Simulation summary

Formula  Space group  Case  Theory  Result
SrRh6GeAs3  P-6m2, hexagonal  P incorporated on the As sublattice (P_As), 1 in 9  r2SCAN+SOC  electronic density of states near the Fermi level (within about 0.4 eV) 0.449 states/eV per atom
hcp nickel  P6_3/mmc, hexagonal  Nb at a substitutional site (Nb_Ni), 1 in 36  r2SCAN  electronic density of states near the Fermi level (within about 0.4 eV) 1.334 states/eV per atom; spin polarisation near the Fermi level -73.51 %; largest local spin magnetic moment μ_spin 0.751 Bohr magnetons
6R-tantalum disulfide  R3m, rhombohedral  Pd incorporated on the Ta sublattice (Pd_Ta) (site 1 of 2), 1 in 8  mBEEF  electronic density of states near the Fermi level (within about 0.4 eV) 0.536 states/eV per atom
Ti15AgC16  Im-3m  -  r2SCAN  electronic density of states near the Fermi level (within about 0.4 eV) 0.183 states/eV per atom
NbPdGe  Pnma  -  HSE06  electronic density of states near the Fermi level (within about 0.4 eV) 0.428 states/eV per atom
K3HfTa2O9  P-3m1  -  r2SCAN-L  electronic density of states near the Fermi level (within about 0.4 eV) 0.411 states/eV per atom
chromium aluminum carbide  R3m, rhombohedral  -  HSE06  electronic density of states near the Fermi level (within about 0.4 eV) 0.358 states/eV per atom
Chevrel phase CaMo6S8  -  -  r2SCAN+D3(BJ)  electronic density of states near the Fermi level (within about 0.4 eV) 0.511 states/eV per atom